crystal; system; functional; remark; net Ru atom uptake per ALD cycle at 100 °C [atoms/nm²]
Ru-on-Ru(0001) thermal ALD with the Ru(acac)2(CO)2 half-cycle followed by the SiH4 half-cycle; doses: 10 Pa for 2 s then 100 Pa for 10 s, with 5 s purges, acac: acetylacetonate; a mean-field microkinetic model on r²SCAN+rVV10//rev-vdW-DF2 (worse than guessing on published processes); "this model missed its lab check; the model has no sink for the precursor's carbon, so any that stays limits growth; no growth of Ru, with solid Ru2Si3 favoured; that may be false, as this functional puts deposition too far uphill"; 0.00